Computed values

PET-MAD (a learned potential) gives oxygen diffusion via Si⁰–Si²⁺–O at the +6.0% strained Si(001)/SiO2 interface (model B, entry 30, d(Si–Si) = 2.37 Å, ∠Si–O–Si = 143°) a reaction energy ΔE for the diffusion step of 5.31 eV and a hopping barrier of 5.32 eV.